* Pt5B2 (C2/c): DFT-PBEsol (remark: without LO-TO splitting) top zone-centre optical mode 627 cm⁻¹
* YAu2Al2 (I4/mmm): MACE-MPA-0 (machine-learned potential) (remark: without LO-TO splitting) top zone-centre optical mode 290 cm⁻¹
* Ta3NbC (C2/m): PET-OMat-S (machine-learned potential) (remark: without LO-TO splitting) top zone-centre optical mode 746 cm⁻¹
* AgCuSn (I4/mmm): DFT-PBEsol (remark: without LO-TO splitting) top zone-centre optical mode 183 cm⁻¹
* Ti2NbZn3 (P4/mmm): DFT-PBEsol (remark: without LO-TO splitting) top zone-centre optical mode 258 cm⁻¹
* TiNb4 (C2/m): DFT-PBEsol (remark: without LO-TO splitting) top zone-centre optical mode 191 cm⁻¹
* Y4Ge2N (I4/mmm): SevenNet-0 (machine-learned potential) (remark: without LO-TO splitting) top zone-centre optical mode 294 cm⁻¹
* Ni2MoGe3 (Pmc21): DFT-PBEsol (remark: without LO-TO splitting) top zone-centre optical mode 315 cm⁻¹